DFT results

LiH5TeO6 in P1, triclinic by r²SCAN+rVV10 → net magnetization 0.00 Bohr magnetons per atom